- Ga2AlP3 [P3m1]: DFT (PBEsol) lattice constant a 3.853 Å, lattice constant c 9.435 Å
- Ruddlesden–Popper LiLaTiO$_{4}$, (100) surface, 9.4 Å film: PET-OMAD-S (machine-learned potential) surface energy 0.70 J/m²
- WSSe [P3m1, no. 156], freestanding sheet, 1 layer: DFT (PBE) (remark: doubtful) electron affinity 3.94 eV
- Hf$_{2}$GeSi$_{3}$N$_{8}$ [Pm, no. 6]: DFT (PBE) (remark: doubtful) hole mass (harmonic mean over directions) 1.447 m_e